{"compound": "an antiparallel bilayer of WSe2 in AbA CbC stacking", "system": "sites lettered from the bottom, anions in capitals", "method": "optB86b-vdW", "remark": "not checked against measurements", "valence band maximum relative to the vacuum above [eV]": -5.247, "conduction band minimum relative to the vacuum above [eV]": -3.801}
{"compound": "a 5-layer stack of BN in Ab Bc Cb Bc Ca stacking", "system": "sites lettered from the bottom, anions in capitals", "method": "r²SCAN+rVV10", "remark": "not checked against measurements", "valence band maximum relative to the vacuum above (at K) [eV]": -5.853, "share of the valence band maximum on layer 1 from the bottom [%]": 100, "share of the valence band maximum on layer 2 from the bottom [%]": 0.00, "share of the valence band maximum on layer 3 from the bottom [%]": 0.00, "share of the valence band maximum on layer 4 from the bottom [%]": 0.00, "share of the valence band maximum on layer 5 from the bottom [%]": 0.00}